Simulation summary

We ran r2SCAN on BaMg<sub>2</sub>Ag (Cmcm) and found that its bulk modulus is 27 GPa.
When Ca<sub>3</sub>Ag<sub>2</sub>Sn<sub>4</sub> (C2/m) is calculated with r2SCAN, the bulk modulus is 50 GPa.